Calculated properties

CCSD(T)//ωB97X-D3(BJ) run on dissociative electron capture by gaseous Si2HCl5 to give SiCl3SiHCl + Cl⁻, parent molecule: pentachlorodisilane (remark: not checked against measurements) finished: 0 K thermochemical threshold energy = 1.06 eV
r2SCAN-D4//ωB97X-D3(BJ) run on the gas-phase dissociative electron attachment e⁻ + BH2(CO) → BH2⁻ + CO (remark: not checked against measurements; a ground state's spin is unsure) finished: 0 K thermochemical threshold energy = 2.12 eV
PBE0-D3(BJ)//ωB97X-D3(BJ) run on the gas-phase dissociative ionization e⁻ + CHI2 → CI2⁺ + H + 2 e⁻ (remark: not checked against measurements) finished: 0 K thermochemical threshold energy = 11.95 eV
ωB97M-V//ωB97X-D3(BJ) run on gas-phase dissociative electron attachment e⁻ + MePO3H2 → CH2P(O)(OH)2⁻ + H, parent molecule: methylphosphonic acid (remark: not checked against measurements) finished: 0 K thermochemical threshold energy = 2.54 eV
B2GP-PLYP-D3(BJ)//ωB97X-D3(BJ) run on the gas-phase dissociative electron attachment e⁻ + SnH3(iPr) → SnH3⁻ + iPr (remark: not checked against measurements) finished: 0 K thermochemical threshold energy = 0.76 eV
r2SCAN-D4//ωB97X-D3(BJ) run on electron-attachment-induced dissociation of gaseous CHF2OCH3 into F and isomerized CH3OCHF⁻, parent molecule: difluoromethyl methyl ether (remark: not checked against measurements) finished: 0 K thermochemical threshold energy = 2.25 eV
CCSD(T)//ωB97X-D3(BJ) run on dissociative ionization of gas-phase CFCl2I by electron impact to give CCl2I⁺ + F + 2e⁻ finished: 0 K thermochemical threshold energy = 12.21 eV
PBE0-D3(BJ)//ωB97X-D3(BJ) run on gas-phase electron-impact dissociative ionization e + RhCl(PF3)2 → RhCl(PF3)⁺ + PF3 + 2e (remark: not checked against measurements) finished: 0 K thermochemical threshold energy = 10.69 eV
PBE0-D3(BJ)//ωB97X-D3(BJ) run on gas-phase dissociative ionization e⁻ + SnMe2(iPr) → SnMe(iPr)⁺ + CH3 + 2 e⁻ (remark: not checked against measurements) finished: 0 K thermochemical threshold energy = 8.91 eV
PBE0-D3(BJ)//ωB97X-D3(BJ) run on the gas-phase dissociative electron attachment e⁻ + BH(AsH3) → BH⁻ + AsH3 (remark: not checked against measurements; a ground state's spin is unsure; a species has a lower, rearranged form; the neutral has a lower form) finished: 0 K thermochemical threshold energy = 0.45 eV
PBE0-D3(BJ)//ωB97X-D3(BJ) run on gas-phase dissociative ionization e⁻ + GaMe2(NHtBu) → GaMe(NHtBu) + CH3⁺ + 2 e⁻ (remark: not checked against measurements) finished: 0 K thermochemical threshold energy = 13.13 eV
PBE0-D3(BJ)//ωB97X-D3(BJ) run on gas-phase ion-pair dissociation e⁻ + WSF2 → WF2⁺ + S⁻ + e⁻ (remark: not checked against measurements) finished: 0 K thermochemical threshold energy = 11.71 eV